Crystal  System  Method  Result
aqueous [In(NH2OH)3(H2O)3]³⁺ ion  octahedral, singlet, ligand bound by 3 O on N, protonated at amine N ×3; ligand, in any protonation state: hydroxylamine  B3LYP-D4/C-PCM with no outer waters  O-H bond distance (most positive H) 0.974 Å; zero-point vibrational energy 543.5 kJ mol⁻¹; In coordination number 6
aqueous [TaO(NH3)(OH)3(H2O)]  distorted octahedral, singlet  B3LYP-D4/C-PCM with no outer waters  O-H bond distance (most positive H) 0.971 Å; zero-point vibrational energy 271.9 kJ mol⁻¹; Ta coordination number 6
MoO3(C2H4NO2)(OH)²⁻ (aq)  distorted trigonal bipyramidal, singlet, ligand bound by 1 amine N; ligand, in any protonation state: glycinate  B3LYP-D4/C-PCM with no outer waters  O-H bond distance (most positive H) 0.999 Å; zero-point vibrational energy 241.3 kJ mol⁻¹; Mo coordination number 5
[Co(C2O4)(H2O)4]⁺ cation in water  octahedral, singlet, ligand bound by 2 carboxyl O; ligand, in any protonation state: oxalate  B3LYP-D4/C-PCM with no outer waters  O-H bond distance (most positive H) 0.975 Å; zero-point vibrational energy 345.6 kJ mol⁻¹; Co coordination number 6